compound; space group; case; theory; remark; result
SbB15Se16; Cm, No. 8; -; r2SCAN+D4; -; "density 4.67 g/cm³; energy above competing phases 147 meV/atom"
ScTi2PtN; Cmcm, No. 63; -; r2SCAN; -; "shear modulus 77 GPa; Young's modulus 201 GPa"
LaLuO3; Pnma; (100) surface; HSE06, as a correction to r2SCAN; -; "electron affinity by HSE06 0.11 eV; ionisation energy by HSE06 at the most stable face 6.48 eV"
HfTa5C5 (101) surface; C2/m, No. 12; -; r2SCAN; -; work function 3.65 eV
Cu8Sn3GeS12; P1, No. 1; -; B3LYP; -; magnetic moment 0.00 μB/atom
Ti3Ir3Al2 (10-11) surface; R-3m, No. 166; -; r2SCAN; -; surface energy 1.28 J/m2
potassium hexachloromolybdate(III); P21/c, No. 14; (10-1) face; r2SCAN+U+rVV10; -; surface energy 0.30 J/m2
TbMn4Al8 (001) surface; I4/mmm, No. 139; -; r2SCAN; -; surface energy 1.72 J/m2
Mg2CdZnS4; I-42m; (102) surface; r2SCAN; on (102), next to Cd and S; "barrier to splitting adsorbed H2 in r2SCAN 1.18 eV; barrier to splitting gaseous H2 in r2SCAN 1.034 eV; energy of H2's fragments side by side in r2SCAN 0.79 eV; transition-state energy for splitting H2 in r2SCAN 1.03 eV"
WMo (111) surface; Fd-3m, No. 227; -; r2SCAN; -; surface energy 3.42 J/m2
Y4InN3; P63/mmc; -; r2SCAN+rVV10; -; bulk modulus 121 GPa
Sr4Al6O13; I-43m, No. 217; -; an estimate of Ce³⁺'s light (r2SCAN+U ΔSCF and a learned potential's force constants, scaled to measurement); -; estimated energy of Ce³⁺'s 5d-4f emission 3.04 eV
Y7TaSi8O28; P1, No. 1; -; r2SCAN; -; volume 12.7 Å³/atom
Bi3AsS3 (20-1) surface; P21/m, No. 11; -; r2SCAN+rVV10; -; surface energy 0.37 J/m2
Th2ReAl3; P63/mmc; -; r2SCAN+rVV10; -; "shear modulus 65 GPa; Young's modulus 164 GPa"
MgCu6Al6; Immm; -; r2SCAN; -; "root-mean-square Fermi velocity 7.09 10⁵ m/s; plasma frequency along a 5.67 eV; plasma frequency along b 5.01 eV; plasma frequency along c 4.96 eV"